When gaseous WS2 (name: tungsten disulfide) is calculated with ωB97X-D3(BJ) (remark: a ground state's spin is unsure), the W-S distance (center to ligand) is 2.101 Å and the S-W-S angle is 114 degrees.